Calculated properties

According to hybrid DFT (HSE06), a H_i center in beta-Al2TiO5 (Cmcm) has a (+/0) charge transition level above the VBM of 3.64 eV, a (+/0) charge transition level below the CBM of 1.11 eV, a (0/−) charge transition level above the VBM of 4.55 eV and a (0/−) charge transition level below the CBM of 0.20 eV. According to r2SCAN with HSE06 band edges, a V_P center in anti-bixbyite Mg3P2 (site 8a at 0 0 0) has a (3+/2+) charge transition level above the VBM of 0.46 eV, a (3+/2+) charge transition level below the CBM of 1.78 eV, a (2+/+) charge transition level above the VBM of 0.72 eV, a (2+/+) charge transition level below the CBM of 1.52 eV, a (+/0) charge transition level above the VBM of 2.17 eV and a (+/0) charge transition level below the CBM of 0.08 eV.